Computed values

transition-state theory on r2SCAN+rVV10 run on Ru(0001) with 1 ML of H in fcc hollow sites, reaction Hf(NEtMe)4 → C12H31HfN4* + H* (by C-H scission; Hf(NEtMe)4 = tetrakis(ethylmethylamido)hafnium), supercell area 1.01 nm², p_gas = 10 Pa (remark: this method missed its lab check on sticking probabilities; another reaction may be faster; assumes that the H is carried off; crowded by its periodic images) finished: log10(r_net / s⁻¹) per site at 150 °C, competing reactions neglected = -0.8, log10(r_net / s⁻¹) per site at 250 °C, competing reactions neglected = -1.2, log10(r_net / s⁻¹) per site at 350 °C, competing reactions neglected = -1.5, log10(r_net / s⁻¹) per site at 450 °C, competing reactions neglected = -1.7
transition-state theory on HSE06-D3(BJ)//r2SCAN+rVV10 run on amorphous HfO2 surface with an OH density of 6.7 nm⁻², reaction Mo(NMe2)4 → Mo(NMe2)3* + NMe2* (Mo(NMe2)4 = tetrakis(dimethylamido)molybdenum), supercell area 1.19 nm², p_gas = 10 Pa (remark: r2SCAN+rVV10 missed its lab check on sticking probabilities; a lower path may exist; a spin crossing wasn't calculated; a structure isn't fully relaxed; crowded by its periodic images; one patch of a glass that a learned potential made; other bonds change too; the path was followed in a higher electronic state; the product can fall back, so it assumes a further step that takes 1 s; with estimated vibrations) finished: log10(r_net / s⁻¹) per site at 150 °C, competing reactions neglected = -17.5, log10(r_net / s⁻¹) per site at 250 °C, competing reactions neglected = -17.8, log10(r_net / s⁻¹) per site at 350 °C, competing reactions neglected = -18.1, log10(r_net / s⁻¹) per site at 450 °C, competing reactions neglected = -18.2